Compound & Space group & System & Method & Strain energy [meV per atom] & Uniaxial stress (tension positive) [GPa] \\
\hline
CaCu2O3 & Pmmn & -1.5% uniaxial strain along [100] & PET-OMAD-S (machine-learned potential) & 1.062 & -1.833 \\